RPBE + Boltzmann transport with electron-phonon scattering run on MoPt (Pmma), axes b < a < c (remark: the same calculation in r2SCAN missed its lab check on Hall coefficients for a constant mean free path; so anisotropic that a polycrystal's value can lie far from the mean) finished: ordinary low-field Hall coefficient RH for B ∥ a at 295 K (negative for electrons) = 5.04 ×10⁻¹⁰ m³/C, ordinary Hall coefficient R0 at 295 K in a weak field parallel to b (negative for electron-like carriers) = 6.46 ×10⁻¹⁰ m³/C, weak-field ordinary Hall constant at 295 K for a c-axis field (positive if hole-like) = 2.54 ×10⁻¹⁰ m³/C, ordinary Hall effect (OHE) coefficient averaged over orientations at 295 K (weak field, negative for electrons) = 4.68 ×10⁻¹⁰ m³/C, phonon-limited μH at 295 K (from directional averages) = 20 cm2/V·s
rev-vdW-DF2 run on reaction Ru(Me-amd)* → Ru(CH3NC(CH3)NCH2)* + H* on Ru(10-15), Me-amd: N,N'-dimethylacetamidinate (remark: this method missed its lab check) finished: activation energy (Ea) relative to the adsorbed reactant state = 0.59 eV
DFT-HSE06 run on α-quartz silicon(IV) oxide, Cr atom occupying a Si lattice site, charge -2, spin 2, about C2 symmetry, nucleus: O with 2 Si at 1.60 to 1.63 Å, 3.47 Å from the atom with the most spin, mean of 2 alike finished: oxygen-17 hyperfine interaction tensor eigenvalue closest to zero = 0.13 MHz, oxygen-17 hyperfine interaction tensor eigenvalue with the middle absolute value = 0.15 MHz, ¹⁷O A-tensor eigenvalue of largest magnitude = -0.66 MHz, A_iso^core(¹⁷O) = 0.03 MHz
PBE0-D3(BJ)//ωB97X-D3(BJ) run on gas-phase dissociation SiH3(NHtBu) → SiH3 + NHtBu (remark: not checked against measurements) finished: bond dissociation energy (BDE) at 0 K = 3.91 eV
DLPNO-CCSD(T)/CBS//B3LYP-D4 plus ωB97M-V/SMD solvation with no outer waters run on [Si(C2H4NO2)(OH)5]²⁻(aq) + C2H5NO2(aq) ⇌ [Si(C2H4NO2)2(OH)4]²⁻(aq) + H2O, ligand, in any protonation state: glycinate (remark: not checked against measurements, and ωB97M-V/SMD's mean absolute error on binding constants is 8.1 log units) finished: logarithm of the equilibrium constant (log_10 K) at 25 °C = 2.8
harmonic transition-state theory on r2SCAN+rVV10//rev-vdW-DF2 run on acac loss from adsorbed AlH(acac), giving AlH* + acac*, on Mo(110), acac: acetylacetonate (remark: the same calculation in rev-vdW-DF2 missed its lab check on barriers; DFT didn't follow the whole path) finished: log10 k_fwd (s⁻¹) at 200 °C = 3.9, log10 k_fwd (s⁻¹) at 300 °C = 5.7, log10 k_fwd (s⁻¹) at 400 °C = 6.9, log10 of the reverse rate constant in s⁻¹ at 300 °C, per site at unit coverages = 7.8
DFT-HSE06 run on hafnium zirconate (HfZrO4) (Pc), interstitial Co diffusion, an ordered alloy, path: the lowest for long-range travel along one line, charge +3 (remark: a change of spin could lower the barrier; a rival form or path lies close; the supercell may bias an open shell's anisotropy; not checked against measurements) finished: ΔP_min, lowest principal value of the transition-state elastic dipole tensor less the orientational average of the ground-state one (P > 0 for expansion) = -8.8 eV, intermediate principal component of the activation elastic dipole, saddle point minus orientation-averaged ground state (positive if it expands the crystal) = 2.1 eV, ΔP_max, largest principal elastic dipole of the transition state after subtracting the orientation-averaged ground-state dipole (positive for dilatation of the crystal) = 10.6 eV
HSE06 (partly with r2SCAN force constants) + T-matrix and Boltzmann transport run on IGZO (ZnInGaO4) (R3m), vacant O lattice site, ordered model, (1 Ga + 3 Zn)-coordinated O site, charge +2, no free-carrier scattering, 1e20 defects/cm³ (remark: the same calculation in r2SCAN missed its lab check on dopants that give free carriers; the defect's scattering is probably a little low; the real, disordered material conducts heat much less well; a lower structure may have been missed; this charge state may not be the stable one) finished: lattice thermal conductivity perpendicular to the c axis at 300 K = 20.3 W/m-K, phonon thermal conductivity parallel to the c-axis at T = 300 K = 14.9 W/m-K
DD-PBE0 run on a-InGaZnO (In:Ga:Zn = 1:3:6) with one O atom replaced by F (remark: a learned potential made the glass; not checked against measurements) finished: standard deviation across sites of the reaction energy ΔE for V_O (q = 0) + ½F2 → filled vacancy (q = +1) at EF = E_CBM = 0.34 eV, standard deviation across sites of the reaction energy ΔE for V_O (q = +2) + ½F2 → filled vacancy (q = +1) at EF = E_CBM = 0.36 eV
r2SCAN+rVV10 run on rock salt-type Al0.83Sc0.17N:Y (16.7% of cations), stress-free, one quasi-random Al32Sc8Y8N48 cell finished: average QTAIM atomic charge of Al = 2.51 e, average QTAIM atomic charge of Sc = 1.89 e, average QTAIM atomic charge of Y = 1.97 e, average QTAIM atomic charge of N = -2.32 e
r2SCAN-D4/SMD//B3LYP-D4 run on hydrolytic cleavage by H3O⁺(aq) of the Si–O bond in Si(NH2)(OH)2-OSiH3 (a molecular model of SiO_xN_y), 3 further explicit waters, etchant at 1 mol/L, associative path (remark: this method missed its lab check) finished: Gibbs free energy of association of the separated reactants into the reactant complex at 25 °C = -11.8 kJ/mol, ΔG_TS1 relative to the sum of the isolated reactants (Si–O bond making, T = 25 °C) = 0.0 kJ/mol, free energy of intermediate 1 (adduct) at 25 °C with respect to the separated reactants = -11.5 kJ/mol, ΔG of the second intermediate vs. separated reactants (adduct, 25 °C) = -4.9 kJ/mol, Gibbs free energy of TS3 (H transfer) relative to the separated reactants at 25 °C = 9.0 kJ/mol, Gibbs energy of the third reaction intermediate (adduct) minus the summed Gibbs energies of the individual reactants at 25 °C = 6.2 kJ/mol
r2SCAN on r2SCAN+rVV10 geometries run on unsupported (100) nanosheet comprising 8 cationic layers of t-HfO2 (P42/nmc), indexed on a 3.6 × 3.6 × 5.2 Å cell, with 3 HCl taken up on each face per 37 Å² cell (remark: not checked against measurements; some molecules are loosely bound and turn easily; sensitive to the arrangement of H) finished: absolute vacuum-level difference between the two surfaces = 0.00 eV
CCSD(T)//ωB97X-D3(BJ) run on gas-phase DI channel e⁻ + RhOCl2 → 2e⁻ + RhOCl⁺ + Cl (remark: not checked against measurements; some of this molecule's thresholds have a large triples correction; a ground state's spin is unsure; spin-contaminated) finished: reaction threshold energy from thermochemistry at 0 K = 12.83 eV
PBEsol + Boltzmann transport with electron-phonon scattering run on ScAu2In (Fm-3m) (remark: the same calculation in r2SCAN missed its lab check on Hall coefficients for a constant mean free path; the phonons aren't converged) finished: low-field ordinary Hall constant at 295 K (positive if hole-like) = 0.532 ×10⁻¹⁰ m³/C, phonon-limited μH(295 K) = 2.3 cm2/V·s
CCSD(T)//ωB97X-D3(BJ) run on electron-induced loss of a singly charged fluorine cation from gas-phase HfF2(OH) leaving neutral HfF(OH) and 2 free electrons (remark: not checked against measurements) finished: reaction threshold energy from thermochemistry at 0 K = 23.86 eV
ωB97M-V//ωB97X-D3(BJ) run on gas-phase reaction Zn(NH2)⁺ → Zn + NH2⁺ (remark: not checked against measurements) finished: reaction energy for dissociation at 0 K = 4.15 eV
r2SCAN + harmonic transition-state theory run on a Si dangling bond (backed by two O and one Si) near the interface of SiO2 on Si0.75Ge0.25(110) strained to Si, 1.4 Å into the amorphous SiO2 from interface 1, total charge 0, reaction: Si• + NH3 → Si-NH2 + H (remark: one path at one site in one model; the released atom ends up bonded, not free; an end point may not be fully relaxed; more than one step, with one saddle converged; only H's modes are counted; no tunnelling; not checked against measurements) finished: hydrogen-to-deuterium isotope effect on the forward reaction rate at 125 °C = 1.5, hydrogen-to-deuterium isotope effect on the forward reaction rate at 400 °C = 1.4
r2SCAN on HSE06 geometries run on diamond cubic elemental silicon, Li interstitial adjacent to a vacancy, charge +1, spin 1, about Cs symmetry, nucleus: Li with 3 Si at 2.45 to 2.54 Å, part of the defect, 2.45 Å from the atom with the most spin finished: a_iso(⁷Li) = 10.8 MHz, lithium-7 axial hyperfine parameter (A∥ − a_iso)/2 = -2.55 MHz, ⁷Li quadrupole coupling constant (QCC) = -0.12 MHz, net spin within the atom's Voronoi cell = 0.290 electrons
ωB97M-V//ωB97X-D3(BJ) run on the gas-phase dissociative ionization e⁻ + AlMe2F → AlMe2⁺ + F + 2 e⁻ (remark: not checked against measurements) finished: reaction threshold energy from thermochemistry at 0 K = 12.97 eV
optB88-vdW//r2SCAN+rVV10 run on clean (110) surface of tungsten, bis(ethylbenzene)molybdenum adsorbed on a full inhibitor layer of aniline (bound by aniline → C6H6N* + ½ H2; 2.0 per nm²), less one molecule per cell,, 1.48 nm² cell (remark: not checked against measurements; a structure isn't fully relaxed) finished: molecular adsorption energy (negative if bound) = -3.07 eV
DFT-PBEsol run on wurtzite Al0.75Sc0.25N:Hf with 6.25% cation-site substitution and 2.08% of cation sites vacant for charge compensation, (0001) film at 0% biaxial strain, one quasi-random Al32Sc12Hf3N48 cell, single domain (remark: the same calculation in r2SCAN+rVV10 missed its lab check) finished: effective thin-film piezoelectric coefficient d33,f (substrate-clamped, along the surface normal) = 15.24 pm/V
ωB97M-V//ωB97X-D3(BJ) run on gas-phase reaction AsO2⁻ → AsO + O⁻ (remark: not checked against measurements) finished: reaction energy for dissociation at 0 K = 5.60 eV
PBE0-D3(BJ) run on gas-phase reaction MoI4 + H2 → MoHI3 + HI (remark: not checked against measurements; the saddle lies below the separated products; oxidative addition wasn't searched) finished: enthalpy of activation, ΔH‡, at T = 298 K for a single step, with separated reactants as the zero of enthalpy = 116.4 kJ/mol, ΔS^‡ of the elementary step at 298 K and 1 bar, vs. separated reactants = -98 J/(mol K)
CCSD(T)//ωB97X-D3(BJ) run on gas-phase protolysis MoOF4 + HN(CH3)2 → MoO(N(CH3)2)F3 + HF (remark: the same calculation in ωB97M-V missed its lab check on activation energies; its basis overbinds saddles with such heavy atoms, so the barrier is probably too low) finished: enthalpy of activation at 298 K (singlet pathway, from separated reactants) = 9.3 kJ/mol
ωB97M-V without VV10//ωB97X-D3(BJ) run on gaseous SbFBr, name: bromofluoroantimony finished: dipole moment μ = 2.69 D
B3LYP-D4/C-PCM with 12 explicit outer waters run on aqueous [Ni(C6H12NO4)(H2O)2]⁺, octahedral, triplet, ligand bound by 2 alcohol OH, 1 amine N and 1 carboxyl O, protonated at coordinated alcohol O ×2; ligand, in any protonation state: bicinate finished: average bond distance between Ni and the carboxyl O of the ligand = 2.061 Å, mean Ni–N_amine distance = 2.105 Å, mean bond length from Ni to the ligand's alcohol OH = 2.122 Å, mean nickel–oxygen distance for inner-sphere water ligands = 2.097 Å, number of hydrogen bonds accepted from the solute by outer-shell water molecules = 6, number of H-bonds accepted from outer-shell waters = 5
ωB97M-V without VV10//ωB97X-D3(BJ) run on gaseous AlMe2(NMe2), name: (dimethylamido)dimethylaluminium (remark: not checked against measurements) finished: average static electronic dipole polarizability = 13.0 Å3
ωB97M-V/C-PCM//B3LYP-D4 run on Ge–Si scission by 2 HF(aq) in the Ge(SiH3)(OH)2-SiH3 cluster representing SiGe, 3 further explicit waters, etchant at 1 mol/L, its parts already together, an alternative to the lowest path found, associative path (remark: this method missed its lab check; ωB97M-V's barriers for Ge and SiGe are far above those from measured etch rates) finished: free energy of activation ΔG_act (25 °C, max. rise from reactants or any prior minimum) = 159.5 kJ/mol
DFT-r2SCAN run on ZB gallium monoarsenide, O atom occupying an As lattice site, charge +1 (remark: such values missed their lab check; one k-point can split like atoms by about 0.3 eV) finished: initial-state As 3d core-level binding-energy shift relative to the perfect crystal, averaged over 3 atoms 3.6 Å from the defect center = 0.17 eV, initial-state As 3d core-level binding-energy shift relative to the perfect crystal, averaged over 6 atoms 3.9 Å from the defect center = 0.26 eV, initial-state As 3d core-level binding-energy shift relative to the perfect crystal, averaged over 3 atoms 4.5 Å from the defect center = 0.38 eV
RPBE//rev-vdW-DF2 run on the reaction CH3CH2CH* → CH3CH2C* + H* on Si-terminated ZrSi2(021) (axes c < a < b) finished: activation energy (Ea) relative to the adsorbed reactant state = 0.86 eV
DFT-r2SCAN run on α-Al2O3 (R-3c), P on O's site, net spin 0 μB at charge +7 and 1 μB at charge +6 (remark: it has rearranged away from the named sites; one charge is never the lowest (negative U); the same atoms are lower as another defect; an unsure charge correction; such values missed their lab check) finished: emission FWHM at 0 K for electron capture in charge state +7 = 0.70 eV
HSE06+rVV10 on r2SCAN+rVV10 geometries run on one Sb adatom on free-standing monolayer 1H-MoS2 with a 21.8° pentagon-heptagon tilt boundary containing S-S bonds (remark: the same calculation in r2SCAN+rVV10 missed its lab check) finished: binding energy at the most stable site, relative to the free atom (positive = bound) = 1.08 eV, transition-state energy for penetration relative to the free atom = -0.08 eV, energy at the global minimum site vs. adatom on the pristine sheet = -0.78 eV, energy at the top of the pass-through path measured from the adatom state on the pristine monolayer = 0.22 eV